Task: estimate the r2SCAN+rVV10 on rescaled r2SCAN geometries result for one He atom captured by the Ni monovacancy in NiAl intermetallic (Pm-3m, no. 221) (He coordinated by 8 Al and 6 Ni) (remark: not checked against measurements).
Answer: binding energy Eb between the vacancy and the He interstitial (zero-point vibrations omitted, positive if binding is favourable) 3.11 eV and energy released when the vacancy captures an interstitial He atom (positive if exothermic, with r²SCAN zero-point correction) 3.11 eV

Task: estimate the RPBE on rescaled r2SCAN geometries result for one He atom captured by the N monovacancy in titanium aluminum nitride (TiAlN₂) (I4₁/amd, no. 141) (He next to 2 Ti, 1 Al and 3 N) (remark: not checked against measurements).
Answer: binding energy Eb between the vacancy and the He interstitial (zero-point vibrations omitted, positive if binding is favourable) 1.39 eV and energy released when the vacancy captures an interstitial He atom (positive if exothermic, with r²SCAN zero-point correction) 1.43 eV